Simulation summary

loss of one H atom from adsorbed CH3CH2CH2CH to the Ru(0001) surface, leaving CH3CH2CH2C* and H* by rev-vdW-DF2 (remark: not checked against measurements) → reaction energy for separately adsorbed reactants and products -0.73 eV